Simulation summary

HSE06 predicts that MgTi3Fe4 [R-3m] (remark: doubtful) has a calculated bandgap of 0.00 eV.

PET-MAD-S 1.6 (machine-learned potential) predicts that orthorhombic Mg5Ag6Pb [Immm, No. 71] has a frequency of the lowest Γ-point optical mode (negative values denote imaginary frequencies) of 19.90 cm^-1.